Calculated properties

| Crystal | Space group | Functional | Result |
|---|---|---|---|
| Mn2O(BO3) | P21/c | r2SCAN+U | ⟨V_Bader⟩(Mn) 9.1 Å^3; ⟨V_Bader⟩(B) 1.6 Å^3; ⟨V_Bader⟩(O) 13.1 Å^3 |
| NiAu6Zn2 | C2/m | r2SCAN | ⟨V_Bader⟩(Ni) 11.6 Å^3; ⟨V_Bader⟩(Au) 18.3 Å^3; ⟨V_Bader⟩(Zn) 11.1 Å^3 |